2H-niobium disulphide (P6_3/mmc, no. 194), +2.4% biaxial strain in the (0001) plane by GW (G0W0 from PBE) => density of states within about 0.2 eV of the Fermi energy 0.961 states/eV per atom
trigonal diiron silicide (P-3m1, no. 164), +1% biaxial strain in the (0001) plane, other dimensions held by WC => density of states within about 0.2 eV of the Fermi energy 0.575 states/eV per atom, spin polarisation near the Fermi level 54.76 %, highest spin magnetic moment among all atomic sites 2.533 μB
tetragonal LaAgAu2 (I4/mmm, no. 139) by vdW-DF-C09 => density of states within about 0.2 eV of the Fermi energy 0.417 states/eV per atom, ⟨v_F⟩ 6.713 10⁵ m/s
tetragonal PdAu3Zn4 (P4/mmm, no. 123) by DFT (r2SCAN) => density of states within about 0.2 eV of the Fermi energy 0.262 states/eV per atom
trigonal Ti6C (P-31m, no. 162), on the lattice of Ti6N by hybrid DFT (HSE06) => density of states within about 0.2 eV of the Fermi energy 0.318 states/eV per atom
rhombohedral Si9C (R3m, no. 160) by r2SCAN+rVV10+SOC => density of states within about 0.2 eV of the Fermi energy 0.033 states/eV per atom
CaAlIn5 (P4/mmm) by AM05 => density of states within about 0.2 eV of the Fermi energy 0.359 states/eV per atom
tetragonal LaGe2Al2 (I4/mmm, no. 139) by DFT (PBEsol) => density of states within about 0.2 eV of the Fermi energy 0.454 states/eV per atom, isotropically averaged Drude plasma energy 5.481 eV, unscreened plasma energy in the basal plane 4.300 eV, c-axis unscreened plasma energy 7.289 eV, product of resistivity and electron mean free path, averaged over directions 12.32 10⁻¹⁶ Ω m², resistivity–mean free path product in the basal plane 18.86 10⁻¹⁶ Ω m²
tetragonal ScFeGa5 (P4/mmm, no. 123) by WC => density of states within about 0.2 eV of the Fermi energy 0.446 states/eV per atom
rhombohedral Ta2CoAl3 (R-3m, no. 166) by DFT-LDA => density of states within about 0.2 eV of the Fermi energy 0.766 states/eV per atom
rhombohedral BaIr2Cu (R3m, no. 160), -1.2% biaxial strain in the (0001) plane by DFT-LDA => density of states within about 0.2 eV of the Fermi energy 1.040 states/eV per atom, ⟨v_F⟩ 2.551 10⁵ m/s
La2Pt2Zn (Immm) by MS-B86bl => density of states within about 0.2 eV of the Fermi energy 0.657 states/eV per atom
cubic AgRhCuSi (F-43m, no. 216) by r2SCAN+SOC => density of states within about 0.2 eV of the Fermi energy 0.436 states/eV per atom, ⟨v_F⟩ 7.523 10⁵ m/s
Au4Sn3 (I4/mmm) by DFT (r2SCAN) => density of states within about 0.2 eV of the Fermi energy 0.323 states/eV per atom
hexagonal Re3SnGe2 (P6/mmm, no. 191), on the lattice of Mn3SnGe2 by LDA (VWN) => density of states within about 0.2 eV of the Fermi energy 0.760 states/eV per atom
CaLiBi (I4/mmm), on the lattice of CaMgBi by hybrid DFT (HSE06) => density of states within about 0.2 eV of the Fermi energy 0.182 states/eV per atom
cubic WMn2Si (Fm-3m, no. 225) by mBEEF => density of states within about 0.2 eV of the Fermi energy 0.351 states/eV per atom, ⟨v_F⟩ 2.127 10⁵ m/s
TaCr2Mn (F-43m) by HISS => density of states within about 0.2 eV of the Fermi energy 0.253 states/eV per atom, ⟨v_F⟩ 4.089 10⁵ m/s
tetragonal NbCoGa2 (P4/mmm, no. 123), -3% uniaxial strain along [100] by hybrid DFT (HSE06) => density of states within about 0.2 eV of the Fermi energy 0.305 states/eV per atom, spin polarisation near the Fermi level -35.36 %, highest spin magnetic moment among all atomic sites 1.299 μB, strain energy 8.615 meV/atom, σ (uniaxial, tension positive) -6.789 GPa
tetragonal CuAl7 (P4/mmm, no. 123), on the lattice of AgAl7 by DFT (PBEsol) (remark: doubtful) => density of states within about 0.2 eV of the Fermi energy 0.375 states/eV per atom
tetragonal ScLa2Y (P4/mmm, no. 123) by DFT (PBEsol) => density of states within about 0.2 eV of the Fermi energy 1.442 states/eV per atom, ⟨v_F⟩ 2.849 10⁵ m/s
HfTi2N2 (Immm), at 10 GPa by DFT (PBEsol) => density of states within about 0.2 eV of the Fermi energy 0.383 states/eV per atom
VSn2Se4Te2 (C2/m) by TPSS (remark: not the ground state) => density of states within about 0.2 eV of the Fermi energy 0.641 states/eV per atom, spin polarisation near the Fermi level 30.24 %, highest spin magnetic moment among all atomic sites 1.549 μB
hexagonal MgTiAu2 (P6_3/mmc, no. 194), on the lattice of MgScAu2 by hybrid DFT (HSE06) => density of states within about 0.2 eV of the Fermi energy 0.436 states/eV per atom
NbMoAgAl5 (Pmm2) by DFT (PBEsol) => density of states within about 0.2 eV of the Fermi energy 0.341 states/eV per atom, polycrystalline shear modulus in the Voigt-Reuss-Hill approximation 89.78 GPa, Hill-averaged Young's modulus 222.2 GPa, VRH Poisson's ratio 0.237, aggregate compressional wave velocity V_P 6.711 km/s, aggregate shear-wave velocity V_S 3.939 km/s
orthorhombic TiAg (Pmma, no. 51), +2.4% biaxial strain in the (010) plane, other dimensions held by DFT (r2SCAN) => density of states within about 0.2 eV of the Fermi energy 0.744 states/eV per atom, ⟨v_F⟩ 3.925 10⁵ m/s, spin polarisation near the Fermi level -0.40 %, highest spin magnetic moment among all atomic sites 1.234 μB, avg. in-plane stress (+ = tension) 5.403 GPa
trigonal Zr2Nb4C3 (P-3m1, no. 164), on the lattice of Ti2Nb4C3 by DFT (PBEsol) => density of states within about 0.2 eV of the Fermi energy 0.679 states/eV per atom
rhombohedral LaHfP2 (R-3m, no. 166) by DFT (r2SCAN) => density of states within about 0.2 eV of the Fermi energy 0.353 states/eV per atom, ⟨v_F⟩ 6.746 10⁵ m/s, isotropically averaged Drude plasma energy 4.735 eV, unscreened plasma energy in the basal plane 4.799 eV, c-axis unscreened plasma energy 4.606 eV, product of resistivity and electron mean free path, averaged over directions 16.20 10⁻¹⁶ Ω m²
V2TaC2 (C2/c) by DFT (PBEsol) => density of states within about 0.2 eV of the Fermi energy 0.546 states/eV per atom, polycrystalline shear modulus in the Voigt-Reuss-Hill approximation 138.4 GPa, Hill-averaged Young's modulus 348.7 GPa, VRH Poisson's ratio 0.260, aggregate compressional wave velocity V_P 6.764 km/s, aggregate shear-wave velocity V_S 3.853 km/s
orthorhombic NiAgCu3 (Imm2, no. 44), -1.5% biaxial strain in the (001) plane by AM05 => density of states within about 0.2 eV of the Fermi energy 0.457 states/eV per atom
tetragonal CuAuSn (P4/nmm, no. 129) by r2SCAN+rVV10 => density of states within about 0.2 eV of the Fermi energy 0.346 states/eV per atom
ZrSnS3Te (P3m1) by r2SCAN+D3(BJ) => density of states within about 0.2 eV of the Fermi energy 0.245 states/eV per atom